Calculations on PbTiO3 in R3m with GGA-PBEsol yield a calculated VBM–CBM gap of 2.1 eV.